{"formula": "clean TiN(100)", "case": "surface Ti atom (bonded to 5 N, and to 2 C of the adsorbate; 0.3 Å above the adsorbate-free surface's top heavy atom) beside intact adsorbed tricarbonyl(2,3-dimethylbutadiene)ruthenium, adsorbate coverage of 0.86 per nm²", "xc": "r2SCAN+rVV10", "shortest Ti–N bond [angstrom]": 2.17, "d_max(Ti–N) [angstrom]": 2.41, "shortest Ti–C bond length to the adsorbate [angstrom]": 2.29, "distance from Ti to its farthest bonded C neighbour in the adsorbate [angstrom]": 2.30}